Calculated properties

[mBEEF] Cu2SiTe3 (space group Cc), (010) surface, 18.7 Å film (remark: doubtful: it includes the strain energy of another functional's geometry): surface energy = 0.4 J/m²
[PBEsol] Zr5Pb3P (space group P63/mcm, hexagonal): electronic DOS in a window of about ±0.4 eV centered on the Fermi energy = 0.538 states/eV per atom
[BEEF-vdW] AgS2(001) surface (space group Pa-3, cubic), thickness t = 9.2 Å: computed band gap E_g = 0.0 eV
[r2SCAN+SOC] HfNbN2 (space group P-6m2, hexagonal), neutral V(N) (next to 3 Hf and 3 Nb), pure-element reservoirs, 48-atom supercell (remark: doubtful: it includes the strain energy of another functional's geometry): defect formation energy = 3.2 eV
[PBEsol] TiWRu3Co2Ni (space group I212121, orthorhombic): formation enthalpy = -0.2 eV per atom
[GAM] RhCu5 (space group C2/m): electronic DOS in a window of about ±0.2 eV centered on the Fermi energy = 0.429 states/eV per atom
[HSE06] TaMo2 (space group P4/mmm, tetragonal), neutral V(Mo) (next to 8 Mo), 24 atoms/cell: electronic DOS in a window of about ±0.4 eV centered on the Fermi energy = 0.542 states/eV per atom
[PBEsol] Sr2Sc2Bi2S (space group I4/mmm, tetragonal): mean atomic volume = 28 Å³/atom
[r2SCAN+D3(BJ)] Mg2Zn6S5Se3 (space group P3m1, trigonal), Ga(Zn) (site 3 of 6), substituted fraction x = 1/18 (remark: doubtful: the moment doesn't fit the electron count, so bands are partly filled on this k-mesh): total magnetic moment per cell = 0.875 μB, largest on-site spin moment = 0.243 μB
[N12] A15 Nb3Rh, Ta(Nb), substituted fraction x = 1/24: electronic DOS in a window of about ±0.4 eV centered on the Fermi energy = 0.928 states/eV per atom
[PBE0] Mg3La3Cu3As2P4 (space group Cm) (remark: doubtful: it includes the strain energy of another functional's geometry): mixing enthalpy with respect to P3m1 MgLaCuP2 and P3m1 MgLaCuAs2 = 2.262 meV atom⁻¹
[r2SCAN] NbPtCu3Ni (space group R3m, rhombohedral): mean atomic volume = 13 Å³/atom
[r2SCAN] Sr4MgZn3 (space group Pmm2, orthorhombic), La(Sr) (next to 2 Mg and 5 Zn), substituted fraction x = 1/16: substitutional energy = 0.1 eV
[r2SCAN] TaNbIn(100) surface (space group I4mm, tetragonal), thickness t = 8.7 Å: mean nearest-neighbour (NN) spacing = 2.781 angstrom, film thickness (nucleus to nucleus) = 7.106 angstrom, minimum interatomic distance = 2.648 angstrom
[HSE06] AuPO4 (space group C2/c, monoclinic), Sn(Au), substituted fraction x = 1/6: computed largest gap near E_F = 2.348 eV, computed HOMO-LUMO gap = 2.348 eV, total magnetic moment per cell = 1 μB, largest on-site spin moment = 0.534 μB
[PBEsol] TaPt2Pd (space group Pmmn): incompressibility = 277 GPa
[r2SCAN] Sc4InS2 (space group Cmcm, orthorhombic): unit-cell edge length a = 3.685 angstrom, cell length b = 12.37 angstrom, c-axis length = 12.65 angstrom
[WC] Hf2GaAl3 (space group R-3m), neutral Al-on-Hf antisite, 24-atom cell: electronic DOS in a window of about ±0.4 eV centered on the Fermi energy = 0.388 states/eV per atom
[r2SCAN] GeTe, neutral V(Ge) in a sheet, 36 atoms/cell: computed largest gap near E_F = 0.735 eV, computed HOMO-LUMO gap = 0.000 eV
[v2-sregTM] CrRu5Al4(101) surface (space group P4/mmm, tetragonal), thickness t = 11.6 Å: electronic DOS in a window of about ±0.2 eV centered on the Fermi energy = 0.734 states/eV per atom, spin polarisation of the electronic states near the Fermi level = 22.92 %, largest on-site spin moment = 1.887 μB
[PBEsol+D3(BJ)] Zn2OSe(110) surface (space group I-42d, tetragonal), thickness t = 3.6 Å (remark: doubtful: it includes the strain energy of another functional's geometry): surface energy = 0.7 J/m²
[r2SCAN+SOC] SrPtIn(001) surface (space group P213, cubic), thickness t = 7.0 Å (remark: doubtful: it includes the strain energy of another functional's geometry): surface energy = 0.8 J/m²
[HSE06] Ga3AlPSb3, (11-20) film, about 8 Å thick (on the ordered crystal's own axes), with Bi for the outermost Sb: computed lowest direct bandgap = 1.655 eV
[r2SCAN] MgZr2Sn (space group I4/mmm, tetragonal), neutral Mg(Zr), pure-element reservoirs, 36-atom supercell: defect formation energy = 0.5 eV